According to r2SCAN, Ta2Ga in I4/mcm has a shear modulus of 132 GPa and a Young's modulus of 325 GPa. According to r2SCAN, tetragonal sodium tantalum oxide has a shear modulus of 121 GPa and a Young's modulus of 288 GPa. According to r2SCAN, Y6Se2S in No. 14 has a shear modulus of 34 GPa and a Young's modulus of 87 GPa. At the r2SCAN level, CaFeTeO6 in No. 5 shows a shear modulus of 52 GPa and a Young's modulus of 134 GPa. According to r2SCAN, Y5BS4 in I4/m has a shear modulus of 64 GPa and a Young's modulus of 156 GPa. At the r2SCAN level, Ba2CuSn3 in Fmmm shows a shear modulus of 29 GPa and a Young's modulus of 70 GPa. According to r2SCAN, SmPdSn in Pnma has a shear modulus of 40 GPa and a Young's modulus of 104 GPa. According to r2SCAN, iron aluminum silicide (Fe8Al2Si) in No. 12 has a shear modulus of 54 GPa and a Young's modulus of 146 GPa.